DD-PBE0 on HSE06 geometries run on hexagonal GaN, substitutional Pt on the Ga site, charge +1, spin 1, about Cs symmetry, nucleus: Ga with 4 N at 1.93 to 1.96 Å, 3.22 Å from the atom with the most spin (remark: the ground state is unsure; the isotropic part lacks core polarization) finished: ⁶⁹Ga isotropic hyperfine coupling = -17.8 MHz, dipolar hyperfine coupling T(⁶⁹Ga) (A∥ = A_iso + 2T) = 0.67 MHz